When the band of the O-H stretch of OH bonded to Mg and Si (one mode per cell) at the reacting site after the step Mg-O-H* + HfCl4 → Mg-O-HfCl3* + HCl (earlier: MgCp2 binds at O-H and loses Cp as CpH, then H2O replaces the grafted group's Cp with OH, releasing CpH) on SiO2(101) (α-cristobalite, 4.9 single silanols/nm²) (in-plane cell area of 1.6 nm²) is calculated with r2SCAN+rVV10 (remark: such values missed their lab check in r2SCAN+rVV10; the product may have lower forms), the wave number (harmonic) is 3740 cm-1, the fundamental frequency in the Morse oscillator model is 3547 cm-1 and the harmonic vibrational frequency upon H-to-D isotopic substitution is 2725 cm-1. We ran DFT (r2SCAN) on a pair made of a carbon atom occupying an oxygen lattice site and a strontium atom occupying a hafnium lattice site (CO–SrHf) in ordered Hf0.5Zr0.5O2 (Pc) (polar orthorhombic phase, Hf and Zr in alternate (001) planes, charge -2, on the O site with 2 Hf at 2.12 to 2.24 Å and 2 Zr at 2.15 to 2.26 Å, atom: Sr with 7 O at 2.32 to 2.89 Å and 1 C at 2.54 Å, part of the defect) and found that its ground-state Bader charge of Sr is 1.57 e. When Ba:ZrO2 in the antipolar Pbca phase, 6.25 cation% Ba, with compensating V_O on 3.12% of O sites (Zr30Ba2O62 SQS supercell, one configuration, matched to the polar phase's (111) plane at -2% biaxial strain, own lowest-energy orientation) is calculated with r2SCAN+rVV10 (remark: not checked against measurements), the shortest pseudocubic lattice parameter is 5.001 Å, the middle pseudocubic lattice parameter is 5.125 Å and the largest of the three pseudocubic cell lengths is 5.278 Å. When an extra Rh atom in amorphous SiOₓ with x = 1.75 (charge -1, Fermi level at mid-gap, mean over cells' lowest sites) is calculated with DD-PBE0 on r2SCAN geometries (remark: not checked against measurements; the glass is a bond-switching model), the solution energy (atomic Rh reference) is -1.04 eV. When an F atom (bonded to 5 Mg of the surface) of reacted hexafluorobutadiene (split into C4F5 (on Mg and O) and F (on Mg)) on bare (100) face of MgO (surface concentration Γ = 0.71 nm⁻²) is calculated with r2SCAN ΔSCF on r2SCAN+rVV10 geometries (remark: its lab check passed, but had no case like this; other products may be lower), the F 1s binding energy (referenced to the vacuum level of the adsorbate-free surface, calibrated to one measured line) is 690.34 eV. When Ge on Si's site next to Se on Si's site in diamond cubic Si (Fd-3m) (charge +1, spin 1/2, about C3v symmetry, nucleus: Si with 4 Si at 2.35 to 2.36 Å, 7.93 Å from the atom with the most spin, mean of 3 alike) is calculated with hybrid DFT (HSE06) (remark: probably depends on the cell's size), the N↑ − N↓ in the atom's Voronoi cell is 0.009 electrons, the s-orbital spin population in the atom's PAW sphere is 0.001 electrons, the p-projected spin magnetization within the atom's PAW sphere is 0.001 electrons and the d-orbital spin population in the atom's PAW sphere is 0.001 electrons. We ran RPBE on r2SCAN geometries on Pt_i in amorphous WSi2 (largest interstitial voids as initial sites, relaxed, arithmetic mean over sites) (remark: not checked against measurements; a learned potential made the glass) and found that its solution energy referenced to bulk Pt is -1.30 eV. When a surface Si atom (bonded to 3 Ge, and to C of the adsorbate; 0.4 Å below the adsorbate-free surface's top heavy atom) beside reacted GaMe3 (split into C2H6Ga (on Ge) and CH3 (on Si)) on pristine Si0.5Ge0.5(100) with buckled dimers in a p(2×2) arrangement (surface concentration Γ = 0.82 nm⁻²) is calculated with r2SCAN ΔSCF on r2SCAN+rVV10 geometries (remark: its lab check passed, but had no case like this; one random arrangement of the alloy; other products may be lower), the Si 2p3/2 binding energy (referenced to the vacuum level of the adsorbate-free surface, calibrated to one measured line) is 104.32 eV, the Si 2p3/2 BE shift from the substrate signal is 0.11 eV, the initial-state contribution to the Si 2p3/2 core-level shift relative to the substrate peak is -0.06 eV and the ΔBE_final(Si 2p3/2) vs. substrate peak is 0.17 eV. We ran DFT (r2SCAN) on an O atom (bonded to 2 In and 2 Zn; 1.72 Å from the defect) at interstitial H (charge -1; as a hydroxyl; nearest metals In at 2.3 Å, Zn at 2.5 Å, In at 2.5 Å, In at 2.7 Å and Zn at 3.0 Å) in a-InGaZnO (In:Ga:Zn = 5:1:3) (remark: such values missed their lab check; a learned potential made the glass; metals trap two of the electrons, and in HSE06 such forms are almost never as stable as charge +1; includes a lasting rearrangement of the glass) and found that its ¹⁷O quadrupole coupling constant (C_Q) is 2.93 MHz and its asymmetry parameter of the nuclear quadrupole interaction is 0.30. We ran LAK ΔSCF on r2SCAN geometries on an O atom (of a hydroxyl; neighbours Ga at 1.91 Å (which has 4 O), Ga at 1.94 Å (5 O); H at 0.970 Å; 0.97 Å from the defect) at interstitial H (charge +1; as a hydroxyl; nearest metals Ga at 2.4 Å, Ga at 2.5 Å, Ga at 2.9 Å, Ga at 3.0 Å and Ga at 3.0 Å) in a-Ga-Zn-O (cation ratio Ga:Zn = 5:1) (remark: a learned potential made the glass; without the cell's charged background, about 0.2 eV higher per unit of positive charge) and found that its core-electron binding energy shift ΔCEBE of O 1s from the O mean in the defect-free film is 1.83 eV. When Cl atom adsorption on the (111) surface of cubic Rh (Fm-3m) (unreconstructed stepped (332) surface, 12.3 Å wide terraces, close-packed B steps with triangular microfacets, Cl adsorbed in hcp hollows at the terrace center every 8.0 Å parallel to the step, each bound to 3 terrace Rh) is calculated with RPBE on rescaled PBEsol geometries (remark: not checked against measurements), the E − E(most stable terrace site) is 0.10 eV. We ran DFT-PBEsol on Al on Ge's site next to interstitial F in diamond-cubic Ge (Fd-3m) (at the measured lattice, charge -2, C3v symmetry) and found that its Al–F bond length at the defect (64-site supercell, single k-point) is 1.806 Å. We ran DFT (r2SCAN) on H at the Σ3 (112)[1-10] symmetric tilt grain boundary (coherent twin) in bcc W (interstitial, 8.13 solute atoms per nm²) and found that its minimum H-W distance is 1.98 Å, its H solute Bader net charge is -0.48 e and its Δδ_n (normal expansion, relative to clean GB) is 0.09 Å. We ran r2SCAN+rVV10//rev-vdW-DF2 on the reaction SiCl4* → SiCl3* + Cl* on Si-terminated NbSi2(10-12) precovered with 9.1 Cl per nm² (in-plane cell area 1.53 nm²) (remark: the same calculation in rev-vdW-DF2 missed its lab check on clean surfaces' barriers; the surface itself rearranges; the layer rearranges into a lower form than its reference; the layer has a lower arrangement that the search missed; the barrier may be too high, as the path starts above the reactants' lowest state; counts from the reactant's rearranged layer; the top may be too high, as its layer is in a higher form than the reactant's; the search may have missed a lower arrangement of the layer; may include a further rebuilding of the surface; the barrier may be too low, as DFT didn't follow the whole path) and found that its activation barrier relative to the adsorbed reactant is 2.35 eV. When a gold atom occupying a zinc lattice site (AuZn) in cubic ordered Mg0.25Zn0.75Se (P-43m) (alloy with ordered site occupancies) is calculated with hybrid DFT (HSE06) (remark: a lower state may be missing; a further charge may be stable), the most positive stable charge state is 1 e and the lowest thermodynamically stable charge state is -1 e. We ran RPBE on one Pt adatom at the triangular-microfaceted B step of the Au(111) surface (remark: the adatom is metastable, as it's lower once it enters or rearranges the surface) and found that its step-foot site energy referenced to the terrace is -0.754 eV.